{"formula": "BeOsPb", "sg": "I4mm", "xc": "PET-OMat-S (machine-learned potential)", "G_VRH [GPa]": 68.20, "Hill-averaged Young's modulus [GPa]": 168.3, "C11 [GPa]": 251.4, "C12 [GPa]": 84.27, "C13 [GPa]": 32.81, "C33 [GPa]": 175.0}
{"formula": "RbSrTlCl6", "sg": "P312", "xc": "MACE-MPA-0 (machine-learned potential)", "G_VRH [GPa]": 3.71, "Hill-averaged Young's modulus [GPa]": 9.80, "C11 [GPa]": 22.15, "C12 [GPa]": 11.58, "C13 [GPa]": 4.99, "C33 [GPa]": 8.19}
{"formula": "In4AlP4Sb", "sg": "R3m", "xc": "PBEsol", "G_VRH [GPa]": 27.49, "Hill-averaged Young's modulus [GPa]": 71.83, "C11 [GPa]": 102.1, "C12 [GPa]": 44.78, "C13 [GPa]": 36.46, "C33 [GPa]": 117.0}
{"formula": "Sr2Ir3Ag", "sg": "R-3m", "xc": "PET-OMat-S (machine-learned potential)", "G_VRH [GPa]": 47.77, "Hill-averaged Young's modulus [GPa]": 125.7, "C11 [GPa]": 205.9, "C12 [GPa]": 110.3, "C13 [GPa]": 60.57, "C33 [GPa]": 167.1}
{"formula": "Sn2GeSi", "sg": "Cm", "xc": "PET-MAD-S 1.6 (machine-learned potential)", "G_VRH [GPa]": 25.43, "Hill-averaged Young's modulus [GPa]": 66.53, "Poisson's ratio ν_H in the Hill approximation": 0.308, "longitudinal acoustic velocity (polycrystalline average) [km s⁻¹]": 3.850, "transverse elastic wave velocity in the polycrystal [km s⁻¹]": 2.027, "elastic Debye temperature θ_D [K]": 238.4}
{"formula": "HfPtO4", "sg": "I41md", "xc": "SevenNet-l3i5+D3(BJ) (machine-learned potential)", "G_VRH [GPa]": 65.23, "Hill-averaged Young's modulus [GPa]": 178.6, "C11 [GPa]": 429.3, "C12 [GPa]": 29.79, "C13 [GPa]": 195.5, "C33 [GPa]": 372.7}
{"formula": "Mg3PI3", "sg": "Pm", "xc": "vdW-DF2", "G_VRH [GPa]": 9.77, "Hill-averaged Young's modulus [GPa]": 25.24, "Poisson's ratio ν_H in the Hill approximation": 0.292, "longitudinal acoustic velocity (polycrystalline average) [km s⁻¹]": 3.245, "transverse elastic wave velocity in the polycrystal [km s⁻¹]": 1.758}
{"formula": "ZrS2", "sg": "Fd-3m", "xc": "r²SCAN", "G_VRH [GPa]": 30.03, "Hill-averaged Young's modulus [GPa]": 73.52, "C11 [GPa]": 72.52, "C12 [GPa]": 30.33, "C44 [GPa]": 38.05, "highest phonon frequency at q = 0 for the cell used in the calculation [cm⁻¹]": 330.7}
{"formula": "BaBi2O6", "sg": "P-31m", "xc": "PET-OMat-S (machine-learned potential)", "G_VRH [GPa]": 27.65, "Hill-averaged Young's modulus [GPa]": 72.69, "C11 [GPa]": 139.3, "C12 [GPa]": 72.99, "C13 [GPa]": 37.13, "C33 [GPa]": 69.84}
{"formula": "SrPdIn", "sg": "C2/m", "xc": "PET-OMat-S (machine-learned potential)", "G_VRH [GPa]": 15.66, "Hill-averaged Young's modulus [GPa]": 41.69, "Poisson's ratio ν_H in the Hill approximation": 0.331, "longitudinal acoustic velocity (polycrystalline average) [km s⁻¹]": 3.107, "transverse elastic wave velocity in the polycrystal [km s⁻¹]": 1.560, "elastic Debye temperature θ_D [K]": 174.6}
{"formula": "BaSrAg2Sb2", "sg": "P-3m1", "xc": "PBEsol", "G_VRH [GPa]": 29.83, "Hill-averaged Young's modulus [GPa]": 73.82, "C11 [GPa]": 113.3, "C12 [GPa]": 40.03, "C13 [GPa]": 25.04, "C33 [GPa]": 51.87}
{"formula": "BaMgBiF", "sg": "P4/nmm", "xc": "r²SCAN", "G_VRH [GPa]": 24.27, "Hill-averaged Young's modulus [GPa]": 60.57, "C11 [GPa]": 86.78, "C12 [GPa]": 16.53, "C13 [GPa]": 28.77}